tetragonal PtB(100) (I4/mmm, #139), 9.5-Å-thick slab by DFT-LDA (remark: doubtful: it includes the strain energy of another functional's geometry) => surface energy per unit area 2.5 J m-2
rhombohedral AlPt₂Ba₂(112̄0) (R3̄m, #166), 4.4-Å-thick slab by HISS (remark: doubtful: it includes the strain energy of another functional's geometry) => surface energy per unit area 0.6 J m-2